Computed values

pristine (100) surface of TiN, reaction [C4H3S]* + Ru(tmm)(CO)3 → [C4H3S]Ru(tmm)(CO)2* + CO (Ru(tmm)(CO)3 = tricarbonyl(trimethylenemethane)ruthenium) at a full inhibitor layer of thiophene (bound by thiophene → C4H3S* + ½ H2; 3.9 per nm²), less one molecule per cell,, 1.78 nm² supercell, gas pressure 10 Pa
functional: transition-state theory on optB88-vdW//r²SCAN+rVV10
remark: not checked against measurements; an unconfirmed saddle; other bonds change too; with estimated vibrations
log10 of the back-reaction rate constant in s⁻¹ at 250 °C: 5.0

clean W(110) surface, reaction HfI4 → HfI3* + I*, 1.13 nm² supercell, gas pressure 10 Pa
functional: transition-state theory on r²SCAN+rVV10
remark: this method missed its lab check on sticking probabilities; other bonds change too
log10 of the back-reaction rate constant in s⁻¹ at 250 °C: 9.4

a-Si<sub>2</sub>N<sub>2</sub>O with mixed termination (1.7 NH<sub>2</sub> + 3.4 OH + 3.4 NH per nm²), reaction O-H* + SiHCl3 → O-SiHCl2* + HCl, 1.18 nm² supercell, gas pressure 10 Pa
functional: transition-state theory on r²SCAN+rVV10
remark: this method missed its lab check on sticking probabilities; its edge-sharing tetrahedra may be unusually reactive; one patch of a glass that a learned potential made; the adsorbed by-product has given its proton to another atom; the slab has a lower form
log10 of the back-reaction rate constant in s⁻¹ at 250 °C: 1.5

clean Mo(110) surface, reaction MoOCl4 → MoOCl3* + Cl* at a full inhibitor layer of acetylacetone (enol) (bound by Hacac → C5H7O2* + ½ H2; 3.3 per nm²), 1.54 nm² supercell, gas pressure 10 Pa
functional: transition-state theory on rev-vdW-DF2//r²SCAN+rVV10
remark: not checked against measurements; a product has no bond to the surface, and might desorb; an unconfirmed saddle; each molecule is taken to wait as the bound ion; with estimated vibrations
log10 of the back-reaction rate constant in s⁻¹ at 400 °C: 7.4

clean Ru(0001) surface, reaction MoCl5 → MoCl4* + Cl* at a full inhibitor layer of aniline (bound by aniline → C6H6N* + ½ H2; 1.9 per nm²), less one molecule per cell,, 1.57 nm² supercell, gas pressure 10 Pa
functional: transition-state theory on rev-vdW-DF2//r²SCAN+rVV10
remark: not checked against measurements; an unconfirmed saddle; its electronic state is in doubt; other bonds change too; with estimated vibrations
log10 of the back-reaction rate constant in s⁻¹ at 400 °C: 8.1

clean Cu(111) surface, reaction HfCp(NMe2)3 → C11H22HfN3* + H* (by C-H scission; HfCp(NMe2)3 = (cyclopentadienyl)tris(dimethylamido)hafnium) at a full inhibitor layer of ethanethiol (bound by EtSH → C2H5S* + ½ H2; 6.1 per nm²), less one molecule per cell,, 1.48 nm² supercell, gas pressure 10 Pa
functional: transition-state theory on optB88-vdW//r²SCAN+rVV10
remark: not checked against measurements; a product has no bond to the surface, and might desorb; the inhibitors move aside, over an unknown barrier; with estimated vibrations
log10 of the back-reaction rate constant in s⁻¹ at 250 °C: 5.9

OH-terminated amorphous HfO<sub>2</sub> (6.7 OH nm⁻²), reaction Hf(NEtMe)4 → HfC12H32N4(H)* (in which the surface's O-H bond parts, with what it took from the surface in brackets; Hf(NEtMe)4 = tetrakis(ethylmethylamido)hafnium) at a full inhibitor layer of trimethoxy(propyl)silane (bound by Si(nPr)(OMe)3 + H* → SiC5H13O2* + CH4O; 2.5 per nm²), 1.19 nm² supercell, gas pressure 10 Pa
functional: transition-state theory on r²SCAN+rVV10
remark: not checked against measurements; an unconfirmed saddle; one patch of a glass that a learned potential made; other bonds change too; with estimated vibrations
log10 of the back-reaction rate constant in s⁻¹ at 250 °C: 3.2

amorphous Al2O3 with 7.2 OH per nm², reaction [C6H5N]H* + Mo(NtBu)2(NMe2)2 → [C6H5N]Mo(NtBu)2(NMe2)* + HNMe2 (Mo(NtBu)2(NMe2)2 = bis(tert-butylimido)bis(dimethylamido)molybdenum) at a full inhibitor layer of aniline (bound by aniline + OH* → C6H6N* + H2O; 4.5 per nm²), less one molecule per cell,, 1.11 nm² cell, gas at 10 Pa
functional: transition-state theory on HSE06-D3(BJ)//r²SCAN+rVV10
remark: not checked against measurements; one patch of a glass that a learned potential made; the slab has a lower form; with estimated vibrations
log10 of the back-reaction rate constant in s⁻¹ at 250 °C: 9.7
log10 of the reaction probability at 250 °C: -28.6

hydroxylated monoclinic ZrO2(-111), with 4.5 bridging OH per nm², reaction MoCl5 → MoCl4* + Cl* at a full inhibitor layer of bis(dimethylamino)dimethylsilane (bound by SiMe2(NMe2)2 + H* → SiC4H12N* + C2H7N; 2.3 per nm²), less one molecule per cell,, 1.33 nm² cell, gas at 10 Pa
functional: transition-state theory on HSE06-D3(BJ)//r²SCAN+rVV10
remark: not checked against measurements; from a constrained structure, not a true saddle; in the adsorbed product the ligand only bridges to the surface; other bonds change too; with estimated vibrations
log10 of the back-reaction rate constant in s⁻¹ at 400 °C: 7.9

amorphous WO3 with 4.1 OH per nm² (a model of tungsten's native oxide), reaction [C4H12NSi]H* + Hf(NMe2)4 → [C4H12NSi]Hf(NMe2)3* + HNMe2 (Hf(NMe2)4 = tetrakis(dimethylamido)hafnium) at a full inhibitor layer of bis(dimethylamino)dimethylsilane (bound by SiMe2(NMe2)2 + 2 H* → SiC4H13N* + C2H7N; 2.0 per nm²), 1.46 nm² cell, gas at 10 Pa
functional: transition-state theory on r²SCAN+rVV10
remark: not checked against measurements; a structure isn't fully relaxed; from a constrained structure, not a true saddle; one patch of a glass that a learned potential made; other bonds change too; the reference layer relaxed to a lower form; with estimated vibrations
log10 of the back-reaction rate constant in s⁻¹ at 250 °C: -4.8
log10 of the reaction probability at 250 °C: -16.8

model SiOCH: methylated a-SiO<sub>2</sub>, 2.8 Si-CH<sub>3</sub> nm⁻², 1.4 OH nm⁻², reaction O-H* + Ta(NMe2)5 → O-Ta(NMe2)4* + HNMe2 (Ta(NMe2)5 = pentakis(dimethylamido)tantalum), 1.45 nm² supercell, gas pressure 10 Pa
functional: transition-state theory on optB88-vdW//r²SCAN+rVV10
remark: r2SCAN+rVV10 missed its lab check on sticking probabilities; one patch of a glass that a learned potential made; the slab may have a lower form
log10 of the back-reaction rate constant in s⁻¹ at 250 °C: 8.6
log10 of the reaction probability at 250 °C: 0.0

OH-covered Cu<sub>2</sub>O(100) (5.6 bridging OH per nm²), a model for native Cu oxide, reaction C3H9OSi* + H2 → C3H10OSi + H* at a full inhibitor layer of (dimethylamino)trimethylsilane (bound by SiMe3(NMe2) + H* → SiC3H9* + C2H7N; 2.8 per nm²), 1.43 nm² supercell, gas pressure 10 Pa
functional: transition-state theory on HSE06-D3(BJ)//r²SCAN+rVV10
remark: r2SCAN+rVV10 missed its lab check on layers' densities and losses; a higher saddle may lie on the way
log10 of the back-reaction rate constant in s⁻¹ at 250 °C: 10.8
log10 of the reaction probability at 250 °C: -11.2